Simulation summary

Within PBEsol ΔSCF on r2SCAN+rVV10 geometries, a surface O atom (bonded to 2 H and Al; donating an H bond to Cl, donating an H bond to O; level with the adsorbate-free surface's top heavy atom) beside intact adsorbed ZrCl4 on AlN(0001) with three OH and one H₂O per four outermost Al atoms, one on each (coverage 1.00 per nm²) (remark: its lab check passed, but had no case like this; the slab has an unscreened polarization field; the surface is metastable, as it has a lower form; partly dissociated, with a bond stretched by over 18%; the slab's own field lowers the top's lines by roughly 0.55 eV against the substrate's; a bond of the surface opens) is found to have an EB(O 1s) (adsorbate-free surface E_vac = 0, calibrated to one experimental line) of 537.93 eV. Ti(Ga)-Zn(Ga) in beta-Ga₂O₃ (charge +1, spin 1/2, on the Ga site with 4 O at a mean 1.84 Å and the Ga site with 6 O at a mean 2.00 Å, about C1 symmetry, nucleus: Ga with 4 O at 1.82 to 1.87 Å, 3.24 Å from the atom with the most spin) was studied in PBEsol on HSE06 geometries, where its spin density integrated over the atom's Voronoi cell equals -0.002 electrons. Within r2SCAN ΔSCF on r2SCAN+rVV10 geometries, a C atom (in C6H7; bonded to H and 2 C; one of 4 alike) of reacted Pt(MeCp)Me3 (split into C8H13Pt (on Si) and CH3 (on Si)) on clean Si(100)-p(2×2) with buckled dimers (coverage 0.85 per nm²) (remark: not checked against measurements; other products may be lower; less sure, as electrons probably drifted into a level that the hole pulls down) is found to have a core-level C 1s binding-energy shift (relative to C bonded to H, 2 C and Pt in gaseous Pt(MeCp)Me3, a mean over 4 such atoms) of -0.76 eV and a final-state (screening) part of the C 1s shift (relative to C bonded to H, 2 C and Pt in gaseous Pt(MeCp)Me3, a mean over 4 such atoms) of -1.65 eV. Within optB86b-vdW on r2SCAN geometries, Mg dissolved in Nb₂N (space group P3̄1m, no. 162) (rich limits set by the pure elements or spontaneous vacancies, ignoring other compounds) (remark: the same calculation in r2SCAN missed its lab check) is found to have an activation energy for Nb-vacancy-mediated diffusion at equilibrium under Nb-rich conditions, referenced to the most stable site of 6.23 eV and an equilibrium Ea for Nb-vacancy-assisted diffusion from the ground-state site, N-rich of 4.65 eV.